With MACE-MPA-0 (machine-learned potential), we obtain for BaNiGe₃ (space group I4mm, no. 107) a shear modulus (Hill average) of 37.55 GPa, a Young's modulus (Hill average) of 94.91 GPa, an elastic constant C11 of 120.2 GPa, an elastic constant C12 of 42.65 GPa, an elastic constant C13 of 40.98 GPa and an elastic constant C33 of 113.1 GPa.
With PET-OMat-S (machine-learned potential), we obtain for MnCu₃Te₄ (space group P4̄3m, no. 215) a shear modulus (Hill average) of 9.84 GPa, a Young's modulus (Hill average) of 25.11 GPa, an elastic constant C11 of 29.75 GPa, an elastic constant C12 of 12.98 GPa, an elastic constant C13 of 13.08 GPa and an elastic constant C33 of 29.95 GPa.
With SevenNet-0 (machine-learned potential), we obtain for PbTaO₃ (space group Pm3̄m, no. 221) a shear modulus (Hill average) of 57.93 GPa, a Young's modulus (Hill average) of 157.1 GPa, a highest zone-centre vibration of the computed cell of 696.7 cm⁻¹, a Poisson's ratio (Hill average) of 0.356, a longitudinal speed of sound in a polycrystal of 4.950 km/s and a transverse speed of sound in a polycrystal of 2.340 km/s.
Calculations on YbLa2O4I (space group P4/mmm) with DFT-PBEsol yield a shear modulus (Hill average) of 28.10 GPa, a Young's modulus (Hill average) of 72.20 GPa, an elastic constant C11 of 139.8 GPa, an elastic constant C12 of 47.49 GPa, an elastic constant C13 of 27.45 GPa and an elastic constant C33 of 63.72 GPa.
Calculations on CrCo₃ (space group Pm3̄m, no. 221) with MEAM (force field) yield a shear modulus (Hill average) of 76.20 GPa, a Young's modulus (Hill average) of 203.3 GPa, an elastic constant C11 of 284.3 GPa, an elastic constant C12 of 163.8 GPa, an elastic constant C44 of 89.17 GPa and a Poisson's ratio (Hill average) of 0.334.
Calculations on Cd₂ZnSe₂Te (space group I4̄m2, no. 119) with Stillinger-Weber (force field) yield a shear modulus (Hill average) of 23.90 GPa, a Young's modulus (Hill average) of 62.14 GPa, an elastic constant C11 of 85.57 GPa, an elastic constant C12 of 30.55 GPa, an elastic constant C13 of 39.06 GPa and an elastic constant C33 of 77.86 GPa.
With rVV10, we obtain for FeMoO₄Cl (space group P4/nmm, no. 129) a shear modulus (Hill average) of 14.15 GPa, a Young's modulus (Hill average) of 37.71 GPa, a largest spin moment on one atom of 3.748 μB and a Poisson's ratio (Hill average) of 0.332.
With PET-OMat-S (machine-learned potential), we obtain for Fe₇Pb (space group I4/mmm, no. 139) a shear modulus (Hill average) of 54.49 GPa, a Young's modulus (Hill average) of 142.0 GPa, an elastic constant C11 of 199.1 GPa, an elastic constant C12 of 56.95 GPa, an elastic constant C13 of 104.4 GPa and an elastic constant C33 of 152.1 GPa.
Calculations on YNi₃B₂ (space group P6/mmm, no. 191) with SevenNet-0 (machine-learned potential) yield a shear modulus (Hill average) of 83.95 GPa, a Young's modulus (Hill average) of 218.1 GPa, an elastic constant C11 of 286.1 GPa, an elastic constant C12 of 117.9 GPa, an elastic constant C13 of 140.8 GPa and an elastic constant C33 of 255.8 GPa.
Calculations on CePdSi (space group P6₃/mmc, no. 194) with DFT-r2SCAN yield a shear modulus (Hill average) of 38.63 GPa, a Young's modulus (Hill average) of 103.4 GPa, an elastic constant C11 of 194.5 GPa, an elastic constant C12 of 114.5 GPa, an elastic constant C13 of 71.29 GPa and an elastic constant C33 of 114.8 GPa.
With PET-OMat-S (machine-learned potential), we obtain for Co2NiIn2 (space group R3m) a shear modulus (Hill average) of 26.94 GPa, a Young's modulus (Hill average) of 74.96 GPa, an elastic constant C11 of 196.4 GPa, an elastic constant C12 of 84.04 GPa, an elastic constant C13 of 79.27 GPa and an elastic constant C33 of 160.1 GPa.
With DFT-PBEsol, we obtain for Na₂Nb₂Se₃O (space group P3m1, no. 156) a shear modulus (Hill average) of 26.09 GPa, a Young's modulus (Hill average) of 70.52 GPa, an elastic constant C11 of 173.4 GPa, an elastic constant C12 of 40.97 GPa and an elastic constant C13 of 35.59 GPa.